Simulation summary

(1 1 0) monoclinic indium digermanate surface, d_slab = 15.7 Å
functional: GGA-PBEsol
ionization potential (IP): 7.4 eV

InGaSe2 (space group R3m), sheet, 4 layers
functional: HSE06@PBE
remark: doubtful
ionization potential (IP): 5.9 eV

rhombohedral ScSbSeTe2 (space group R3m), atomically thin sheet, number of layers: 1
functional: rVV10
remark: doubtful
ionization potential (IP): 5.2 eV

(11-20) rhombohedral ordered In0.4Ga0.2Al0.4P surface (space group R3m), d_slab = 6.0 Å
functional: revPBE+D3(BJ)
ionization potential (IP): 5.6 eV

trigonal HfPt2S6 (space group P-31m), atomically thin sheet, 2-layer-thick film
functional: GGA-PBEsol
ionization potential (IP): 6.0 eV

(1 1 0) cubic TiCoBi surface (space group F-43m), d_slab = 10.5 Å
functional: DFT-LDA
ionization potential (IP): 4.5 eV

wurtzite InN (space group P63mc), (10-10) surface, 9.2 Å film
functional: HSEsol
ionization potential (IP): 5.8 eV

(11-20) rhombohedral ordered Ge0.25Si0.75 surface (space group R3m), d_slab = 5.8 Å, hydrogen termination
functional: GGA-PBEsol
ionization potential (IP): 4.8 eV